Computed values

## MgScNi in P4/mmm, neutral O interstitial, 24-atom cell, from the pure elements
HSE06 hybrid DFT results
remark: doubtful: it includes the strain energy of another functional's geometry
defect formation enthalpy ΔHf: -4.18 eV

## YAgZrS4 in Imma, neutral Y vacancy, 28-atom cell, from the pure elements
rMS-RPBEl results
remark: doubtful: it includes the strain energy of another functional's geometry
defect formation enthalpy ΔHf: 8.60 eV

## hexagonal HfZrSnN in P-6m2, #187, neutral Sn-on-Zr antisite defect (SnZr), 32-atom cell, chemical potentials of the pure elements
DFT (PBEsol) results
remark: doubtful
defect formation enthalpy ΔHf: 4.10 eV

## orthorhombic Y2Cu3Si in Fmmm, #69, neutral Y monovacancy (VY) (next to 8 Cu and 4 Si), 36-atom cell, chemical potentials of the pure elements
HSE06 hybrid DFT results
remark: doubtful: it includes the strain energy of another functional's geometry
defect formation enthalpy ΔHf: 3.74 eV

## orthorhombic Sc5AsSe4 in Immm, #71, neutral Se-on-Sc antisite defect (SeSc) (site 2 of 3), 30-atom cell, chemical potentials of the pure elements
BEEF-vdW results
remark: doubtful: it includes the strain energy of another functional's geometry
defect formation enthalpy ΔHf: 1.98 eV

## L12 scandium trialuminide, neutral Sc-on-Al antisite defect (ScAl), 32-atom simulation cell, Sc-rich chemical potentials
rev-vdW-DF2 results
remark: doubtful: it includes the strain energy of another functional's geometry
defect formation enthalpy ΔHf: 0.03 eV

## orthorhombic MgCdS2 in Pmc2_1, #26, neutral Cd-on-Mg antisite defect (CdMg), 32-atom cell, chemical potentials of the pure elements
DFT-LDA results
remark: doubtful: it includes the strain energy of another functional's geometry
defect formation enthalpy ΔHf: 1.53 eV

## cubic Ti4As3 in I-43d, #220, neutral As-on-Ti antisite defect (AsTi), 28-atom simulation cell, As-rich chemical potentials
DFT (PBEsol) results
defect formation enthalpy ΔHf: 0.80 eV

## tetragonal CaAu6Si2 in P4/mmm, #123, neutral Si-on-Au antisite defect (SiAu) (8-fold site), 36-atom cell, chemical potentials of the pure elements
r²SCAN+SOC results
defect formation enthalpy ΔHf: 0.85 eV

## cubic MgFe2 in Fd-3m, #227, neutral Mg monovacancy (VMg), 24-atom simulation cell, Mg-rich chemical potentials
HSE06 hybrid DFT results
remark: doubtful: it includes the strain energy of another functional's geometry
defect formation enthalpy ΔHf: 2.07 eV

## ScHfMo4 in F-43m, neutral Sc vacancy, 24-atom cell, from the pure elements
r2SCAN meta-GGA results
defect formation enthalpy ΔHf: 5.35 eV

## orthorhombic InAlB2P4 in Pmm2, #25, neutral P monovacancy (VP) (site 1 of 3), 32-atom cell, chemical potentials of the pure elements
optB88-vdW results
remark: doubtful: it includes the strain energy of another functional's geometry
defect formation enthalpy ΔHf: 2.38 eV

## tetragonal TaW2 in I4/mmm, #139, neutral N interstitial (N_i), 27-atom simulation cell, W-rich chemical potentials
LAK results
remark: doubtful: it includes the strain energy of another functional's geometry
defect formation enthalpy ΔHf: -1.15 eV

## rhombohedral Al7PAs6 in R3m, #160, neutral As monovacancy (VAs) (site 6 of 6), 42-atom cell, chemical potentials of the pure elements
WC results
remark: doubtful: it includes the strain energy of another functional's geometry
defect formation enthalpy ΔHf: 3.81 eV

## tetragonal Cu2AsO4 in I4_1/amd, #141, neutral Cu-on-As antisite defect (CuAs), 28-atom cell, chemical potentials of the pure elements
DFT (PBEsol) results
defect formation enthalpy ΔHf: 2.57 eV

## monoclinic Fr4IrO4 in C2/m, #12, neutral Fr monovacancy (VFr) (4-fold site), 36-atom cell, chemical potentials of the pure elements
r2SCAN meta-GGA results
remark: not the ground state
defect formation enthalpy ΔHf: 1.33 eV

## rhombohedral Ca3TaO6 in R-3, #148, neutral O monovacancy (VO) (site 1 of 2), 40-atom cell, chemical potentials of the pure elements
DFT (PBEsol) results
defect formation enthalpy ΔHf: -0.37 eV

## AgBi3O4Br2 in Amm2, neutral O vacancy, 30-atom cell, from the pure elements
HSE06 hybrid DFT results
remark: doubtful: it includes the strain energy of another functional's geometry
defect formation enthalpy ΔHf: 3.20 eV

## orthorhombic In3P2As in Pmm2, #25, neutral P monovacancy (VP) (site 1 of 3), 24-atom cell, chemical potentials of the pure elements
PET-OMat-S (machine-learned potential) results
defect formation enthalpy ΔHf: 2.06 eV

## Ba2HgAsSb in P-1, neutral As vacancy, 30-atom cell, from the pure elements
DFT (PBEsol) results
defect formation enthalpy ΔHf: 1.41 eV

## orthorhombic RhIn2S4 in Imma, #74, neutral In monovacancy (VIn) (4-fold site), 28-atom cell, chemical potentials of the pure elements
DFT (PBEsol) results
defect formation enthalpy ΔHf: 0.91 eV

## hexagonal Mg3Pt3Al2 in P6_3/mcm, #193, neutral Pt interstitial (Pt_i), 32-atom cell, chemical potentials of the pure elements
BEEF-vdW results
defect formation enthalpy ΔHf: -0.07 eV

## trigonal WTiSi3C5 in P3m1, #156, neutral C monovacancy (VC) (next to 3 Si and 1 W), 40-atom cell, chemical potentials of the pure elements
PET-OMat-S (machine-learned potential) results
defect formation enthalpy ΔHf: 1.70 eV

## MgSc2Pd4Sn in R-3m, neutral Sc-on-Pd antisite (next to 3 Mg, 6 Pd, 4 Sc and 1 Sn), 32-atom cell, from the pure elements
HSE06 hybrid DFT results
remark: doubtful: it includes the strain energy of another functional's geometry
defect formation enthalpy ΔHf: 2.19 eV

## orthorhombic Rh5PtAl6 in Cmmm, #65, neutral Al monovacancy (VAl) (next to 6 Al, 2 Pt and 6 Rh), 36-atom cell, chemical potentials of the pure elements
vdW-DF results
remark: doubtful: it includes the strain energy of another functional's geometry
defect formation enthalpy ΔHf: 1.40 eV

## tetragonal Fe4Pt3Ni5 in P4/mmm, #123, neutral Pt monovacancy (VPt) (next to 8 Fe and 4 Ni), 48-atom cell, chemical potentials of the pure elements
MACE-MPA-0 (machine-learned potential) results
defect formation enthalpy ΔHf: 2.45 eV

## tetragonal Hf4PdCu in P4/mmm, #123, neutral Pd monovacancy (VPd), 54-atom cell, chemical potentials of the pure elements
DFT-LDA results
remark: doubtful: it includes the strain energy of another functional's geometry
defect formation enthalpy ΔHf: 2.70 eV

## rhombohedral InGaP2 in R3m, #160, neutral P-on-In antisite defect (PIn) (site 1 of 4), 48-atom cell, chemical potentials of the pure elements
DFT-LDA results
remark: doubtful: it includes the strain energy of another functional's geometry
defect formation enthalpy ΔHf: 2.06 eV

## MgPb2SnSe4 in P-1, neutral Se vacancy (next to 1 Mg, 3 Pb and 2 Sn), 32-atom cell, from the pure elements
HSE06 hybrid DFT results
defect formation enthalpy ΔHf: 2.43 eV

## orthorhombic IrIn3 in Cmcm, #63, neutral Ir monovacancy (VIr), 24-atom simulation cell, In-rich chemical potentials
optB88-vdW results
remark: doubtful: it includes the strain energy of another functional's geometry
defect formation enthalpy ΔHf: 0.49 eV

## monoclinic HfTi5C3 in C2/m, #12, neutral C monovacancy (VC) (site 4 of 4), 36-atom cell, chemical potentials of the pure elements
mBEEF results
remark: doubtful: it includes the strain energy of another functional's geometry
defect formation enthalpy ΔHf: 2.68 eV

## triclinic Sn4Ge4SeTe7 in P1, #1, neutral Te-on-Ge antisite defect (TeGe) (site 2 of 4), 32-atom cell, chemical potentials of the pure elements
LAK results
remark: doubtful: it includes the strain energy of another functional's geometry
defect formation enthalpy ΔHf: 1.01 eV